Ta26NdC27 (Fm-3m) / r2SCAN meta-GGA / bulk modulus K: 325 GPa
Sr2CuO4 (P-1) / r²SCAN+U+rVV10 / bulk modulus K: 83 GPa
Hf2KS4 (P21/m) / DFT (PBEsol) / bulk modulus K: 40 GPa
Os4GeSi3 (R3) / r2SCAN meta-GGA / bulk modulus K: 215 GPa
Zn7CdP16 (C2) / r²SCAN+rVV10 / bulk modulus K: 78 GPa
Al5Sc3O12 (Ia-3d) / r2SCAN meta-GGA / bulk modulus K: 194 GPa
Lu2Ge2O7 (P41212) / r2SCAN meta-GGA / bulk modulus K: 157 GPa
MoLaN3 (Pna21) / r2SCAN meta-GGA / bulk modulus K: 153 GPa
Ba8O15 (P4/nmm) / r2SCAN meta-GGA / bulk modulus K: 75 GPa
Ta2Rb3As4O12I (R-3) / r2SCAN meta-GGA / bulk modulus K: 25 GPa
Cr3Tl2O12 (Pbcn) / r²SCAN+U / bulk modulus K: 38 GPa
GaTiW3Si8N16 (P-6m2) / r2SCAN meta-GGA / bulk modulus K: 107 GPa
Al2In2Ti6N3 (R-3m) / r2SCAN meta-GGA / bulk modulus K: 146 GPa
In3Cu3AgLuSi4S16 (P-4) / r2SCAN meta-GGA / bulk modulus K: 43 GPa
SnNiLi (Pnma) / r2SCAN meta-GGA / bulk modulus K: 56 GPa
Bi4Y5Se (I4/m) / r²SCAN+rVV10 / bulk modulus K: 64 GPa